DFT results

compound	method	remark	length of the breaking Ru-C bond in the transition state [Å]	q_Bader(ads) at the TS [e]	change in forward activation energy on including zero-point energy [eV]
Ru–CH₃C(CH₂)C(CH₂)CH₂ bond cleavage in adsorbed Ru(CH₃C(CH₂)C(CH₂)CH₂) on Ru(10-15), with both fragments staying adsorbed	rev-vdW-DF2	the saddle has no imaginary mode on a rigid slab; the barrier may be far too high, as the path may not begin at the reactant's lowest pose	3.06	-0.64	-0.07